Computed values

[DFT-PBEsol] TiSiN2O (Cm): total (electronic + ionic) dielectric constant = 14.9
[HSEsol] BiSb3Te6, Cl-on-Te substitution (ClTe) (site 2 of 6) in a sheet, substituted fraction x = 1/12: computed largest gap near E_F = 0.766 eV, computed ε(lowest unoccupied) − ε(highest occupied) = 0.000 eV
[PET-OMat-S (machine-learned potential)] GeSb2Se2Te2 (R3m), nanosheet, layer count 1 (remark: doubtful: it includes the strain energy of another functional's geometry): E_f = -0.13 eV atom⁻¹
[PBE+D3(BJ)] Sn3ZrS8 (P-3m1): V/N = 22.3 Å^3/atom
[PET-OMat-S (machine-learned potential)] Al2MnTe4 (Fmm2), Ag-on-Mn substitution (AgMn), substituted fraction x = 1/4: energy of substitution = 0.19 eV
[DFT-PBE] Ga3Al3Sb3Bi2As (Cm): theoretical density = 5.314 g/cm3, mean NN distance = 2.625 Å, lattice constant a = 7.599 Å, unit-cell edge length b = 13.18 Å, unit cell dimension c = 7.601 Å, conventional unit cell angle β = 109.4 degrees
[MS2] NiClI (R3m), nanosheet, layer count 1 (remark: doubtful): EA = 4.12 eV
[PBE0@PBE] W4MoS5Se5 (Cm), neutral S-on-Se antisite (site 4 of 5), 30-atom cell (remark: doubtful: the step to a band edge, which was taken from another method's bands, may not hold here): computed largest gap near E_F = 2.020 eV, computed ε(lowest unoccupied) − ε(highest occupied) = 2.020 eV
[DFT-PBE] ordered NbAs0.5P0.5 (Imm2) (remark: doubtful): near-Fermi-level density of states (DOS, window half-width ≈ 0.2 eV) = 0.184 states/eV per atom, average v_F = 3.075 10⁵ m/s
[DFT-PBEsol] ilmenite-type MgGeO3 (R-3), (11-20) surface, 7.4 Å film: EA = 4.40 eV
[PBE+D3(BJ)] Janus PtSSe (P3m1), nanosheet, 3-layer-thick film: energy of cleavage = 0.76 J m⁻²
[MACE-MPA-0 (machine-learned potential)] NiCoGeSi (P21/m): E_f = -0.41 eV atom⁻¹
[WC] rock-salt PbSe (Fm-3m), (001) slab, 18.6 Å thick film: EA = 3.84 eV [measured: PbSe (Fm-3m): electron affinity = 4.2 eV]
[RPBE] ordered AlP0.5Sb0.5 (R3m), neutral Al vacancy (VAl) (next to 3 P and 1 Sb), pure-element reservoirs, 28-atom supercell (remark: doubtful: it includes the strain energy of another functional's geometry): ΔE_f = 2.78 eV
[DFT-PBE] Al4Ni3 (C2/m), (110) slab, 3.6 Å thick film: near-Fermi-level density of states (DOS, window half-width ≈ 0.2 eV) = 0.638 states/eV per atom
[HSE06@PBE] cotunnite (PbCl2), (010) slab, 4.5 Å thick film: ionization energy = 7.83 eV